In-Ga-O in the amorphous phase (In:Ga at. ratio 1:1), O atom (bonded to 3 In; 3.32 Å from the defect) at an O vacancy with one H 4.3 Å away (charge -1; as H on metal; the missing O was bonded to 1 In and 2 Ga; the metals nearest to the vacant site are Ga at 1.6 Å, Ga at 1.7 Å, In at 1.8 Å, Ga at 2.7 Å and Ga at 4.2 Å) by r²SCAN (remark: such values missed their lab check; a learned potential made the glass; metals trap two of the electrons, and in HSE06 such forms are almost never as stable as charge +1) → quadrupole coupling C_Q of ¹⁷O 4.64 MHz, field-gradient asymmetry η 0.28
rutile SnO2, C_{O}, total magnetic moment 1 μB for q = +5 and 0 μB for q = +4, metastable configuration at q = +5 by DD-r2SCAN (remark: it has rearranged away from the named sites; one charge is never the lowest (negative U); the same atoms are lower as another defect; a lower electronic state was found; an unsure charge correction; such barriers missed their lab check, and real ones can be far lower) → Marcus capture barrier (electron capture at charge +5) 0.14 eV, classical capture barrier from the configuration-coordinate curves (hole capture at charge +4) 0.05 eV, Marcus capture barrier (hole capture at charge +4) 0.02 eV
diamond-cubic Ge, As_{Ge}-C_{Ge}, spin magnetic moments of 0 and 1 μB in charge states +1 and 0, respectively by HISS (remark: the pair isn't bound at some charges) → mass-weighted displacement ΔQ between the charge states (+1/0) 5.79 amu^½ Å, largest displacement of an atom between the charge states (+1/0) 0.64 Å
tetragonal TiAl [No. 123], L1_0 structure, equibiaxial tension in the (110) plane, stress-free along the normal by r²SCAN → mean in-plane true stress (at 0.8% biaxial strain) 1.83 GPa, mean in-plane true stress (at 2% biaxial strain) 4.46 GPa, mean in-plane true stress (at 4% biaxial strain) 8.48 GPa
Ga-Zn-O in the amorphous phase (Ga:Zn at. ratio 1:5), O atom (bonded to 1 Ga and 2 Zn; to 1 Ga and 3 Zn without the defect; 3.38 Å from the defect) at interstitial H (charge +1; as a hydroxyl; nearest metals Zn at 2.5 Å, Zn at 2.5 Å, Ga at 2.7 Å, Zn at 2.9 Å and Zn at 3.3 Å) by r²SCAN (remark: not checked against measurements; a learned potential made the glass; without the cell's charged background, about 0.2 eV higher per unit of positive charge; with the core hole its sign may differ) → initial-state O 1s binding-energy shift (relative to its element's mean in the defect-free film) 0.10 eV, initial-state O 1s binding-energy shift (relative to the same atom without the defect) -0.08 eV
cubic CoSi2 [No. 225], F trapped at a vacancy of Si, F coordinated by 1 Si and 2 Co, vacancy formation energy included, F referenced to F2 gas and removed Si to elemental Si by r2SCAN+rVV10 on rescaled r2SCAN geometries (remark: not checked against measurements) → solution energy (without zero-point energy) 0.50 eV, solution energy (with zero-point energy from r2SCAN) 0.53 eV
bulk CdTe (F-43m) in which 3.12% of the cadmium sites are occupied by indium (impurity density 4.5×10²⁰ cm⁻³), without spin-orbit coupling, r2SCAN+rVV10 cell size and shape kept as before doping, periodically spaced neutral dopants by r²SCAN (remark: not checked against measurements) → theoretical band gap of the undoped host 1.208 eV
bare Cu(111), O atom (bonded to C; O-C 1.14 Å; one of 2 alike) of intact adsorbed Co2(CO)8, coverage 1.14 per nm² by RPBE ΔSCF on r2SCAN+rVV10 geometries (remark: not checked against measurements; at best metastable, as a reacted form is lower; a charge-transfer final state, so the main line may lie higher) → core-level O 1s binding-energy shift (relative to O bonded to C in gaseous Co2(CO)8, a mean over 6 such atoms, after adding the adsorbate-free surface's work function) -1.95 eV